Relaxed structures from a DFT study of these cases:
- an O vacancy with added N near the interface of monoclinic HfO2(001) on amorphous SiO2
- an O vacancy near the interface of monoclinic HfO2(001) on amorphous SiO2

They can include metastable forms and reference structures, such as a clean host or a free molecule. Learned potentials proposed many of the starting structures, and made any amorphous part.

A periodic cell (Hf50NO177Si39, charge -1), relaxed in HSE06:
267
Lattice="11.4649 0 0 0.1224 11.5557 0 0 0 26.6217" pbc="T T T"
O 10.515 1.834 0.108
O 0.535 4.086 0.059
O 2.884 8.646 0.097
O 7.944 8.84 0.105
O 3.466 11.328 0.089
O 1.18 6.739 0.207
O 6.168 4.158 0.308
O 2.786 2.304 0.506
O 9.645 5.306 0.524
O 0.595 9.315 0.515
O 7.465 0.265 0.611
Hf 5.696 11.415 0.695
O 5.454 7.017 0.778
Hf 3.545 6.787 0.975
Hf 10.005 9.022 0.984
Hf 0.795 2.238 1.234
Hf 7.765 4.497 1.256
Hf 9.128 0.801 1.41
Hf 4.742 3.198 1.399
Hf 0.137 5.594 1.597
Hf 2.421 10.105 1.562
Hf 6.826 7.997 1.689
O 1.209 0.322 1.777
O 8.332 2.7 1.806
O 3.625 4.901 1.757
O 5.852 9.732 1.876
O 10.639 7.361 2.005
O 5.479 1.448 2.348
O 10.137 10.698 2.393
O 0.919 3.783 2.547
O 7.754 6.175 2.461
O 3.299 8.363 2.571
O 10.835 1.751 2.741
O 8.626 8.676 2.714
O 6.314 4.019 2.827
O 1.7 6.277 2.812
O 3.869 10.97 2.78
O 3.553 2.857 3.226
O 10.34 5.124 3.23
O 8.158 0.575 3.267
O 1.26 9.743 3.269
O 5.912 7.597 3.507
Hf 0.226 0.007 3.66
Hf 7.161 2.302 3.701
Hf 2.633 4.621 3.703
Hf 9.5 6.98 3.724
Hf 4.854 9.362 3.762
Hf 3.983 1.058 4.041
Hf 1.784 7.937 4.142
Hf 8.675 10.317 4.103
Hf 10.866 3.361 4.168
Hf 6.333 5.694 4.192
O 1.943 0.796 4.411
O 6.664 10.082 4.416
O 8.868 3.046 4.515
O 4.331 5.395 4.473
O 11.246 7.551 4.566
O 5.852 1.38 5.015
O 10.563 10.568 5.041
O 1.318 3.644 5.103
O 8.237 5.934 5.104
O 3.658 8.254 5.163
O 11.162 1.481 5.339
O 4.381 10.731 5.343
O 6.623 3.8 5.396
O 2.081 6.079 5.412
O 8.986 8.398 5.359
O 3.595 2.046 5.909
O 1.373 8.975 5.915
O 8.297 11.362 5.886
O 10.511 4.392 5.96
O 5.964 6.565 6.055
Hf 1.601 1.739 6.292
Hf 10.867 8.62 6.347
Hf 6.305 10.93 6.319
Hf 8.49 4.084 6.361
Hf 3.944 6.361 6.382
Hf 9.905 0.433 6.708
Hf 5.328 2.75 6.717
Hf 0.788 5.069 6.794
Hf 7.68 7.407 6.816
Hf 3.126 9.663 6.753
O 2.119 11.443 7.037
O 8.985 2.258 7.148
O 4.364 4.529 7.14
N 6.749 9.161 7.13
O 11.335 6.854 7.238
O 10.873 10.288 7.634
O 6.214 1.055 7.668
O 1.656 3.351 7.716
O 8.59 5.642 7.802
O 3.984 7.953 7.778
O 4.711 10.556 7.949
O 0.105 1.294 7.957
O 7.016 3.625 7.997
O 2.454 5.91 8.042
O 9.393 8.181 8.051
O 8.816 0.083 8.511
O 4.281 2.431 8.54
O 1.995 9.3 8.502
O 11.168 4.704 8.624
O 6.654 7.011 8.697
Hf 7.907 1.874 8.901
Hf 5.716 8.831 8.885
Hf 1.085 11.107 8.872
Hf 3.329 4.202 8.974
Hf 10.237 6.505 9.072
Hf 4.704 0.595 9.29
Hf 9.358 9.836 9.349
Hf 0.16 2.89 9.377
Hf 7.111 5.204 9.435
Hf 2.5 7.558 9.45
O 2.697 0.264 9.673
O 7.416 9.48 9.817
O 9.64 2.434 9.883
O 5.099 4.889 9.868
O 0.534 7.101 9.928
O 11.236 10.131 10.194
O 6.591 0.846 10.261
O 2.02 3.174 10.31
O 8.966 5.374 10.418
O 4.402 7.727 10.414
O 7.341 3.29 10.537
O 5.155 10.241 10.517
O 0.462 0.989 10.554
O 2.828 5.589 10.633
O 9.698 7.896 10.754
O 4.316 1.625 11.078
O 2.102 8.852 11.099
O 8.966 10.969 11.14
O 11.257 3.87 11.263
Hf 2.321 1.207 11.526
O 6.718 6.135 11.533
Hf 9.22 3.627 11.588
Hf 4.711 5.945 11.608
Hf 7.069 10.441 11.627
Hf 0.117 8.25 11.705
Hf 6.131 2.198 11.793
Hf 10.751 11.533 11.826
Hf 3.853 9.466 11.878
Hf 1.561 4.591 12.026
Hf 8.419 7.032 12.393
O 3.024 11.141 12.353
O 5.015 3.853 12.495
O 7.568 8.773 12.453
O 1.467 6.881 12.569
O 11.026 9.841 12.711
O 9.637 1.643 12.812
O 7.198 0.672 12.894
O 2.542 2.892 12.851
O 7.617 3.072 13.045
O 4 7.737 13.02
O 9.364 4.935 13.1
O 5.452 10.499 13.098
O 0.684 0.652 13.162
O 10.492 7.071 13.198
O 3.297 5.404 13.263
Si 4 3.106 13.537
O 4.775 1.597 13.613
Si 8.246 1.705 13.647
Si 2.719 6.89 13.585
O 0.49 4.786 13.662
Si 10.598 5.578 13.942
Si 5.025 0.049 14.235
O 1.595 9.814 14.278
O 8.083 6.898 14.387
Si 0.811 11.269 14.463
O 3.895 3.525 15.052
O 2.295 7.394 15.07
O 10.774 11.003 15.067
O 3.915 11.059 15.084
O 8.189 1.682 15.274
O 6.125 0.245 15.395
O 10.422 5.365 15.546
Si 1.611 8.787 15.539
O 8.963 9.087 15.59
O 1.491 0.39 15.725
Si 8.231 7.635 15.786
O 11.534 8.636 15.976
Si 10.352 9.758 16.021
Si 6.882 1.383 16.231
Si 2.884 11.116 16.302
O 5.99 2.735 16.447
O 6.775 7.838 16.437
Si 4.599 3.579 16.485
O 2.454 9.585 16.683
O 4.771 5.151 16.794
O 9.03 6.862 16.999
Si 10.261 5.826 17.078
O 3.518 2.96 17.505
O 10.241 10.317 17.518
O 3.387 0.312 17.577
O 0.153 6.548 17.584
O 7.206 0.776 17.696
O 4.575 7.705 17.667
Si 6.085 8.312 17.795
Si 4.201 6.147 17.938
O 6.321 9.898 17.882
O 2.623 5.992 18.14
O 10.029 4.659 18.226
Si 3.067 1.688 18.369
O 1.496 1.719 18.707
Si 7.035 11.085 18.714
Si 1.202 6.363 18.785
Si 10.066 10.588 19.081
O 6.65 7.7 19.2
O 4.974 5.665 19.27
O 8.47 10.695 19.378
O 10.74 0.379 19.457
O 1.328 7.717 19.637
O 3.974 1.731 19.688
Si 10.715 4.376 19.697
O 0.657 5.178 19.738
Si 0.386 1.469 19.862
O 10.753 9.392 19.938
O 5.956 11.397 19.871
O 11.022 2.833 20.018
Si 6.138 6.438 20.066
O 7.378 5.457 20.326
Si 0.733 8.919 20.505
O 1.827 10.125 20.457
Si 4.823 0.796 20.682
O 9.791 4.867 20.932
O 1.191 0.997 21.207
O 5.833 1.735 21.506
O 5.463 6.835 21.492
Si 8.325 5.021 21.558
Si 2.207 11.235 21.589
O 3.81 11.55 21.55
O 5.226 4.211 21.994
O 7.747 3.603 22.149
O 0.565 8.478 22.056
Si 6.245 3.013 22.377
Si 5.035 5.713 22.579
O 8.295 6.204 22.685
O 1.732 10.603 23.021
O 3.545 5.844 23.118
Si 0.758 9.332 23.416
O 6.06 2.477 23.899
O 6.011 5.846 23.858
O 10.786 9.82 23.939
Si 7.402 6.621 23.992
O 10.144 0.701 24.334
O 7.12 8.181 24.251
O 11.252 2.98 24.423
O 1.712 4.682 24.366
O 8.293 10.41 24.489
O 3.537 1.437 24.587
Si 3.219 5.183 24.573
O 1.344 8.413 24.602
O 10.715 5.495 24.759
Si 9.817 10.765 24.802
Si 4.81 2.437 24.904
O 4.147 3.896 24.915
Si 0.338 4.357 25.075
Si 11.11 1.607 25.214
O 8.16 6.037 25.298
Si 7.282 9.424 25.3
O 1.143 1.062 25.663
O 3.452 6.22 25.725
O 5.955 10.213 25.71
Si 9.697 6.219 25.78
Si 2.775 1.096 25.983
O 10.152 7.725 26.005
Si 1.386 8.221 26.203
O 5.215 1.839 26.368
O 9.984 10.759 26.413
